{"compound": "bilayer of GaSe-type GaInS2 (S-Ga-In-S from the bottom) on GaSe-type GaInS2 (S-In-Ga-S from the bottom) in AbbA BccB stacking", "system": "stacking notation starts at the bottom, capitals mark anions", "method": "DFT-LDA", "remark": "not checked against measurements", "vdW gap d_vdW (atomic plane to atomic plane) [Å]": 2.924, "electrostatic potential offset between vacuum plateaus (top minus bottom) [mV]": -13.6, "rigid-layer shear mode frequency [cm-1]": 17.5, "interlayer breathing mode frequency in the rigid-layer approximation [cm-1]": 28.7, "average electrostatic potential at the top-layer atoms relative to the bottom-layer atoms [mV]": -14.7}
{"compound": "a bilayer of WSiGeN4 (N-Si-N-W-N-Ge-N from the bottom) on MoSi2N4 in AbBcBbA BaAcAaB stacking", "system": "sites lettered from the bottom, anions in capitals, strained to a common lattice", "method": "rev-vdW-DF2", "remark": "not checked against measurements", "vdW gap d_vdW (atomic plane to atomic plane) [Å]": 2.877, "electrostatic potential offset between vacuum plateaus (top minus bottom) [mV]": -548.9, "rigid-layer shear mode frequency [cm-1]": 22.8, "interlayer breathing mode frequency in the rigid-layer approximation [cm-1]": 31.0}
{"compound": "a bilayer of MoSiGeN4 (N-Ge-N-Mo-N-Si-N from the bottom) on MoSiGeN4 (N-Si-N-Mo-N-Ge-N from the bottom) in AbBcBbA BcCaCcB stacking", "system": "sites lettered from the bottom, anions in capitals", "method": "DFT-LDA", "remark": "not checked against measurements", "vdW gap d_vdW (atomic plane to atomic plane) [Å]": 2.857, "electrostatic potential offset between vacuum plateaus (top minus bottom) [mV]": 89.9, "rigid-layer shear mode frequency [cm-1]": 16.5, "interlayer breathing mode frequency in the rigid-layer approximation [cm-1]": 26.7, "average electrostatic potential at the top-layer atoms relative to the bottom-layer atoms [mV]": 88.3}
{"compound": "AbbA BcA stacking of PtSSe (Se-Pt-S, bottom to top) on GaS", "system": "registry given bottom first, anions in caps, strained to a shared lattice constant a", "method": "rev-vdW-DF2", "remark": "not checked against measurements; sensitive to the choice of valence shells", "vdW gap d_vdW (atomic plane to atomic plane) [Å]": 3.124}
{"compound": "single ZrS2 sheet placed on a single polar sheet of CuBiP2S6", "system": "ZrS2(√3×√3)/polar layer(1×1), interlayer twist 30°, polar layer strained to commensurability, its Cu-free face at the interface, its dipole away from the interface", "method": "optB86b-vdW", "remark": "not checked against measurements", "vdW gap d_vdW (atomic plane to atomic plane) [Å]": 3.010, "change in electrostatic potential from the vacuum below to the vacuum above [V]": -0.364}
{"compound": "CdCl2 on GaSe (antiparallel heterobilayer, AbbA BaC stacking)", "system": "registry given bottom first, anions in caps, strained to a shared lattice constant a", "method": "r²SCAN+rVV10", "remark": "not checked against measurements", "vdW gap d_vdW (atomic plane to atomic plane) [Å]": 3.176, "electrostatic potential offset between vacuum plateaus (top minus bottom) [mV]": 44.2, "rigid-layer shear mode frequency [cm-1]": 14.4, "interlayer breathing mode frequency in the rigid-layer approximation [cm-1]": 28.6, "transferred electron density Δn (bottom layer → top layer) [×10¹² cm⁻²]": -1.06}
{"compound": "a bilayer of GaSe-type Ga2SSe (S-Ga-Ga-Se from the bottom) in AbbA BccB stacking", "system": "sites lettered from the bottom, anions in capitals", "method": "DFT-LDA", "remark": "not checked against measurements", "vdW gap d_vdW (atomic plane to atomic plane) [Å]": 3.042, "electrostatic potential offset between vacuum plateaus (top minus bottom) [mV]": 384.8, "rigid-layer shear mode frequency [cm-1]": 15.9, "interlayer breathing mode frequency in the rigid-layer approximation [cm-1]": 27.1}
{"compound": "a bilayer of α-In2Se3-type Ga2Te3 (fourfold side down) on α-In2Se3-type Ga2Te3 (fourfold side up) midway between AcBbA BaAcB and AcBbA CbBaC stacking", "system": "sites lettered from the bottom, anions in capitals", "method": "DFT-LDA", "remark": "not checked against measurements; rough, as the gap is nearly or fully closed; a layer's own planes slip at some shifts, so it may keep its form only by symmetry", "vdW gap d_vdW (atomic plane to atomic plane) [Å]": 3.426}
{"compound": "bilayer of GaSe-type Ga2SeTe (Te-Ga-Ga-Se from the bottom) on SnSe2 in AbC AccA stacking", "system": "registry given bottom first, anions in caps, strained to a shared lattice constant a", "method": "DFT-LDA", "remark": "not checked against measurements; rough, as the gap is nearly or fully closed", "vdW gap d_vdW (atomic plane to atomic plane) [Å]": 3.014, "electrostatic potential offset between vacuum plateaus (top minus bottom) [mV]": 133.7, "rigid-layer shear mode frequency [cm-1]": 17.9, "interlayer breathing mode frequency in the rigid-layer approximation [cm-1]": 27.7}
{"compound": "AbbA BcA stacking of HfSSe (S-Hf-Se, bottom to top) on GaSe", "system": "registry given bottom first, anions in caps, strained to a shared lattice constant a", "method": "r²SCAN+rVV10", "remark": "not checked against measurements", "vdW gap d_vdW (atomic plane to atomic plane) [Å]": 3.177, "electrostatic potential offset between vacuum plateaus (top minus bottom) [mV]": -76.9, "rigid-layer shear mode frequency [cm-1]": 13.4, "interlayer breathing mode frequency in the rigid-layer approximation [cm-1]": 26.9, "transferred electron density Δn (bottom layer → top layer) [×10¹² cm⁻²]": 0.44}
{"compound": "bilayer of BiTeBr (Te-Bi-Br from the bottom) in AbC BcA stacking", "system": "stacking notation starts at the bottom, capitals mark anions", "method": "r²SCAN+rVV10", "vdW gap d_vdW (atomic plane to atomic plane) [Å]": 3.206, "rigid-layer shear mode frequency [cm-1]": 11.0, "interlayer breathing mode frequency in the rigid-layer approximation [cm-1]": 21.8}
{"compound": "bilayer of GaSe-type GaInSe2 (Se-In-Ga-Se from the bottom) on ZrSe2 in AbC AccA stacking", "system": "registry given bottom first, anions in caps, strained to a shared lattice constant a", "method": "optB86b-vdW", "remark": "not checked against measurements; sensitive to the choice of valence shells", "vdW gap d_vdW (atomic plane to atomic plane) [Å]": 3.051}
{"compound": "bilayer of GaSe-type GaInSe2 (Se-Ga-In-Se from the bottom) in AbbA BaaB stacking", "system": "stacking notation starts at the bottom, capitals mark anions", "method": "rev-vdW-DF2", "remark": "not checked against measurements; sensitive to the choice of valence shells", "vdW gap d_vdW (atomic plane to atomic plane) [Å]": 3.156}
{"compound": "a bilayer of BiTeI (Te-Bi-I from the bottom) on BiTeI (I-Bi-Te from the bottom) in AcB CaB stacking", "system": "sites lettered from the bottom, anions in capitals", "method": "optB86b-vdW", "remark": "not checked against measurements; sensitive to the choice of valence shells", "vdW gap d_vdW (atomic plane to atomic plane) [Å]": 3.048}
{"compound": "AbbA BccB stacking configuration of a parallel GaSe bilayer", "system": "-4% in-plane biaxial strain, sites labeled bottom to top, uppercase for anions and lowercase for cations", "method": "rev-vdW-DF2", "remark": "not checked against measurements; sensitive to the choice of valence shells", "vdW gap d_vdW (atomic plane to atomic plane) [Å]": 3.290}
{"compound": "bilayer of GaSe-type Ga2SSe (Se-Ga-Ga-S from the bottom) on GaSe in AbbA BccB stacking", "system": "registry given bottom first, anions in caps, strained to a shared lattice constant a", "method": "r²SCAN+rVV10", "remark": "not checked against measurements", "vdW gap d_vdW (atomic plane to atomic plane) [Å]": 3.321, "electrostatic potential offset between vacuum plateaus (top minus bottom) [mV]": -240.0, "rigid-layer shear mode frequency [cm-1]": 13.2, "interlayer breathing mode frequency in the rigid-layer approximation [cm-1]": 25.4, "transferred electron density Δn (bottom layer → top layer) [×10¹² cm⁻²]": 0.68}